Computed values

harmonic transition-state theory on rev-vdW-DF2 run on the reaction NH* + O* → OH* + N* on Mo(111) (remark: this method missed its lab check on barriers) finished: common logarithm of the rate constant of the forward reaction in s⁻¹ per site, at 200 °C and unit coverages = 7.9, common logarithm of the rate constant of the forward reaction in s⁻¹ per site, at 300 °C and unit coverages = 8.8, common logarithm of the rate constant of the forward reaction in s⁻¹ per site, at 400 °C and unit coverages = 9.4, log10 of the reverse reaction rate per site in s⁻¹ at unit coverages and 300 °C = 10.6
harmonic transition-state theory on rev-vdW-DF2 run on Ru(CH2CHCH)_ads → Ru_ads + CH2CHCH_ads on ruthenium (0001) (remark: this method missed its lab check on barriers) finished: lg(k_fwd/s⁻¹) at 200 °C = 10.2, lg(k_fwd/s⁻¹) at 300 °C = 10.7, lg(k_fwd/s⁻¹) at 400 °C = 11.0, log10 of the reverse reaction rate per site in s⁻¹ at unit coverages and 300 °C = 9.3
harmonic transition-state theory on optB88-vdW//rev-vdW-DF2 run on dissociation of adsorbed Si3H8 into adsorbed SiH3SiHSiH3 and adsorbed H on the Si-terminated (021) surface of C49-TiSi2 (indexed with a < c < b) (remark: the same calculation in rev-vdW-DF2 missed its lab check on barriers; an adsorbate has partly split; further bonds break past the saddle) finished: lg(k_fwd/s⁻¹) at 200 °C = 12.2, lg(k_fwd/s⁻¹) at 300 °C = 12.2, lg(k_fwd/s⁻¹) at 400 °C = 12.2